Calculations on BiGaO4 (space group Cmmm) with PBEsol-1/2 yield an E_g (PBEsol-1/2) of 1.08 eV.